Computed values

Compound	Space group	Case	Method	Result
Hf1 N2 Sc2	R$\bar{3}$m	-	r2SCAN+rVV10+SOC	electronic density of states near the Fermi level (within about 0.4 eV) 0.525 states/eV per atom
Au1 In8 La2	P4/mmm	-	HSEsol	electronic density of states near the Fermi level (within about 0.4 eV) 0.344 states/eV per atom
Sr3PdGa3	P-1	neutral H interstitial, 28-atom cell	HSE	electronic density of states near the Fermi level (within about 0.4 eV) 0.544 states/eV per atom
CrRhNi2	F222	neutral Ni vacancy (site 1 of 2), 32-atom cell	GGA-PBEsol	electronic density of states near the Fermi level (within about 0.4 eV) 1.220 states/eV per atom; spin polarization around the Fermi energy 1.61 %; M$_{tot}$ per cell 0.228 Bohr magnetons; largest atomic spin magnetic moment 1.473 Bohr magnetons
BaMg8Al4	I4/mmm	Au substituting for Mg (10-fold site), 1 in 32	LDA	electronic density of states near the Fermi level (within about 0.4 eV) 0.405 states/eV per atom
PdTe2	P-3m1	-	r²SCAN	electronic density of states near the Fermi level (within about 0.4 eV) 0.461 states/eV per atom
Ag1 Pt3 Sb4 Sr2	C222	-	GGA-PBEsol	electronic density of states near the Fermi level (within about 0.4 eV) 0.366 states/eV per atom
Cu1 In4 Pd1	I422	gold substitutional on palladium (AuPd), 25% Au	HISS	electronic density of states near the Fermi level (within about 0.4 eV) 0.320 states/eV per atom